When HgMgS₂ [Cm] is calculated with r²SCAN, the hole mass (at 10° from the normal to the ab plane) is 1.0 m_e, the hole mass (along b) is 1.4 m_e and the hole mass (at 10° from a) is 3.2 m_e.
We ran r²SCAN on AgGaS₃Zn [Cm] and found that its hole mass (along b) is 0.42 m_e, its hole mass (at 2° from c) is 2.9 m_e and its hole mass (at 2° from the normal to the bc plane) is 9.8 m_e.
We ran r²SCAN on K2SnTeO6 [R3] and found that its hole mass (in the ab plane) is 16 m_e and its hole mass (along c) is 19 m_e.
We ran r2SCAN+U on MnPaTiO6 [C2/c] and found that its hole mass (at 7° from the normal to the ab plane) is 1.4 m_e, its hole mass (along b) is 2.6 m_e and its hole mass (at 7° from a) is 2.8 m_e.